Simulation summary

Calculations on 3R-MoSSe (uniaxially strained by +2% along [11-20], zero transverse strain) with PBE+D3(BJ) yield a softest optical mode frequency at q = 0 (negative if unstable) of 203.5 cm-1. With PET-OMAD-S (machine-learned potential), we obtain for orthorhombic SnGeO4 (Pmn2_1) (uniaxial strain ε = +1% along [100]) a strain-induced change in total energy of 1.019 meV atom⁻¹ and a σ_uniaxial (tensile > 0) of 3.026 GPa. With PET-OMAD-S+D3(BJ) (machine-learned potential), we obtain for rhombohedral InScN2 (R-3m) a C44 of 94.28 GPa, a Voigt-Reuss-Hill Poisson ratio ν_VRH of 0.261, a polycrystalline longitudinal sound velocity of 7.248 km s⁻¹, a polycrystalline shear wave velocity of 4.120 km s⁻¹ and a Debye characteristic temperature from elastic data of 603.1 K. Calculations on trigonal Ge3Si (P3m1) (uniaxial strain ε = +2.4% along [11-20]) with Tersoff (force field) yield an average volume per atom of 22.3 Å³ per atom. Calculations on cubic cobalt monogermanide (at 15 GPa) with LDA (remark: without LO-TO splitting) yield a maximum zone-center phonon frequency (no LO-TO splitting) of 334 cm-1. Calculations on tetragonal NbHf2Sr3O9 (P4/mmm) with GGA-PBEsol yield an average volume per atom of 13.5 Å³ per atom. Calculations on B1 zinc(II) oxide with WC yield a computed VBM–CBM gap of 0.86 eV. Experimentally, ZnO (P63mc) has a band gap of 3.3 eV (298 K). Calculations on cubic barium dichloride with PBE+D3(BJ) (remark: without LO-TO splitting) yield a maximum zone-center phonon frequency (no LO-TO splitting) of 164 cm-1.